Computed values

We ran r2SCAN+U on triclinic FeAlSi4O11 (P1, triclinic) and found that its net magnetic moment μ is 0.00 μB per atom. When NiAs2O4 (P42/mbc) is calculated with r2SCAN+U+rVV10, the formation enthalpy is -1.34 eV/atom.